Within PBE+D4, InB₂N₃ in Cmc2₁ ((100)-plane biaxial strain: -1.5%) is found to have a calculated band-gap energy of 1.2 eV.
Within HSE06@PBE, perovskite potassium tantalum oxide (-1.5% [111] uniaxial strain) is found to have a calculated band-gap energy of 3.8 eV. As measured, unstrained KTaO3 (perovskite, Pm-3m) has a band gap of 3.5 eV (approximate).
Ca₆SnPbO₂ in Fm-3m was studied in PBE0, where its calculated band-gap energy equals 1.0 eV.
MgCdZn₂Te₄ in Cm ((001)-plane biaxial strain: +1.5%) was studied in PBE0@PBE, where its calculated band-gap energy equals 2.5 eV.
Co₃NiSi₈ in R-3m (pressurized to 20 GPa) was studied in PBE, where its calculated band-gap energy equals 0.0 eV.
GaAl₅P₆ in Pm was studied in HSE06@PBE, where its calculated band-gap energy equals 2.3 eV.
SrBi₂TiO₆ in R32 was studied in r2SCAN0, where its calculated band-gap energy equals 2.5 eV.
OsPAs in Pmn2₁ (pressurized to 6 GPa) was studied in HSEsol, where its calculated band-gap energy equals 1.4 eV.
Within GFN1-xTB (tight binding), a sheet of MoSSe (+3.6% uniaxial strain along a shortest lattice vector) is found to have a calculated band-gap energy of 1.0 eV.
wurtzite AlAs in P63mc was studied in LDA, where its calculated band-gap energy equals 1.6 eV. Measurements on AlAs (F-43m) find a band gap of 2.2 eV (0 K).
Within TPSS, L12 MnNi₃ is found to have a calculated band-gap energy of 0.0 eV. In experiments on it, the band gap is 0 eV (ordered fcc, metallic, no gap).
Within HSE06, an atomically thin sheet of cadmium(II) iodide is found to have a calculated band-gap energy of 3.8 eV.
Within HSE06@PBE, TaNbO₅ in I4mm is found to have a calculated band-gap energy of 3.2 eV.
AlB3N4 in Pmm2 (at 4 GPa) was studied in HSE06, where its calculated band-gap energy equals 3.7 eV.
MgZnO₂ in Pmc2₁ (+1% [100] uniaxial strain) was studied in PBE0@PBE, where its calculated band-gap energy equals 4.6 eV. When Mg0.5Zn0.5O (alloy) is measured, the band gap is 4.5 eV (film, metastable solid solution).
Within PBEsol+D3(BJ), Se₃Cl₂ in P2₁/c (-2.4% [100] uniaxial strain) is found to have a calculated band-gap energy of 1.5 eV.